Calculated properties

Crystal	Case	Method	Remark	Result
Mo(110), with half a layer of O in threefold hollows (2×1)	C atom (bonded to H and 2 C; one of 3 alike) of intact adsorbed pyridine, coverage 0.89 per nm²	PBEsol ΔSCF on r2SCAN+rVV10 geometries	not checked against measurements	core-level C 1s binding-energy shift (relative to C bonded to H and 2 C in gaseous pyridine, 1.39 and 1.39 Å from its heavy neighbours, after adding the adsorbate-free surface's work function) -0.99 eV
Ir(111)-(2×2) with 0.25 ML of O in fcc sites	C atom (bonded to 2 C and 2 Co) of intact adsorbed dicobalt hexacarbonyl tert-butylacetylene, coverage 0.98 per nm²	PBEsol ΔSCF on r2SCAN+rVV10 geometries	not checked against measurements; at best metastable, as a reacted form is lower	core-level C 1s binding-energy shift (relative to C bonded to 2 C and 2 Co in gaseous CCTBA, after adding the adsorbate-free surface's work function) -0.63 eV